Simulation summary

crystal  space group  method  remark  formation energy referenced to the P$\bar{4}$3m phases of In$_4$P$_3$Sb and In$_4$As$_3$Sb [meV per atom]
tetragonal In$_4$AsP$_2$Sb  P$\bar{4}$2m  WC  doubtful: it includes the strain energy of another functional's geometry  1.898